* InGaZnO4 in a low-density amorphous state at 5.24 g/cm³, Ga atom (neighbours O at 1.84, 1.86 and 1.96 Å; nearest metal Zn at 2.74 Å; 1.85 Å from the defect) with the most spin in its sphere at an O vacancy holding one H (charge 0; as H on metal; the missing O was bonded to 2 Ga and 1 Zn; nearest metals Zn at 1.6 Å, Ga at 1.9 Å, Ga at 2.7 Å, Zn at 2.8 Å and Zn at 3.6 Å): HSE06 on r2SCAN geometries (remark: not checked against measurements; a learned potential made the glass; this method's Ga and In couplings were 30 to 70% too small in two measured radicals; the isotropic part lacks core polarization; this form is never the stable one in HSE06) isotropic ⁶⁹Ga hyperfine coupling 2669 MHz, principal ⁶⁹Ga hyperfine value (smallest in size) 2585 MHz, principal ⁶⁹Ga hyperfine value (middle in size) 2587 MHz, principal ⁶⁹Ga hyperfine value (largest in size) 2835 MHz
* amorphous Ga-Zn oxide (Ga:Zn = 5:1), Ga atom (neighbours O at 1.88, 1.88 and 1.94 Å; H at 1.61 and 2.03 Å; nearest metal Ga at 3.00 Å; 1.61 Å from the defect) at an O vacancy holding two H (charge +1; as two H on metals; the missing O was bonded to 2 Ga and 1 Zn; nearest metals Ga at 1.8 Å, Ga at 2.2 Å, Zn at 2.3 Å, Ga at 2.9 Å and Ga at 3.2 Å): HSE06 on r2SCAN geometries (remark: a learned potential made the glass; the structure isn't a minimum in HSE06; this method's Ga and In couplings were 30 to 70% too small in two measured radicals; the isotropic part lacks core polarization; this form is never the stable one in HSE06) isotropic ⁶⁹Ga hyperfine coupling -190 MHz, principal ⁶⁹Ga hyperfine value (smallest in size) -161 MHz, principal ⁶⁹Ga hyperfine value (middle in size) -200 MHz, principal ⁶⁹Ga hyperfine value (largest in size) -207 MHz
* non-crystalline In–Ga–Zn oxide with [In]:[Ga]:[Zn] = 1:3:6, Ga atom (neighbours O at 1.83, 1.85, 1.87 and 1.97 Å; nearest metal In at 3.00 Å; 5.9 Å from the defect) at an O vacancy holding one H (charge 0; as H on metal; the missing O was bonded to 4 Zn; nearest metals Zn at 1.8 Å, Zn at 2.2 Å, Zn at 2.8 Å, Zn at 2.9 Å and In at 3.4 Å): r2SCAN (remark: not checked against measurements; a learned potential made the glass; it may ionize in a larger cell; this method's Ga and In couplings were 30 to 70% too small in two measured radicals; the isotropic part lacks core polarization; this form is never the stable one in HSE06) isotropic ⁶⁹Ga hyperfine coupling 71.2 MHz, principal ⁶⁹Ga hyperfine value (smallest in size) 68.9 MHz, principal ⁶⁹Ga hyperfine value (middle in size) 69.1 MHz, principal ⁶⁹Ga hyperfine value (largest in size) 75.7 MHz
* amorphous In-Ga-O with In:Ga = 1:5, Ga atom (neighbours O at 1.84, 1.87, 1.87, 1.87 and 2.25 Å; nearest metal Ga at 2.90 Å; 5.66 Å from the defect) at an O vacancy holding one H (charge 0; as H on metal; the missing O was bonded to 4 Ga; nearest metals Ga at 1.9 Å, Ga at 2.1 Å, Ga at 2.5 Å, Ga at 2.5 Å and Ga at 2.6 Å): HSE06 on r2SCAN geometries (remark: not checked against measurements; a learned potential made the glass; it may ionize in a larger cell; this method's Ga and In couplings were 30 to 70% too small in two measured radicals; the isotropic part lacks core polarization; this form is never the stable one in HSE06) isotropic ⁶⁹Ga hyperfine coupling 108 MHz, principal ⁶⁹Ga hyperfine value (smallest in size) 105 MHz, principal ⁶⁹Ga hyperfine value (middle in size) 105 MHz, principal ⁶⁹Ga hyperfine value (largest in size) 115 MHz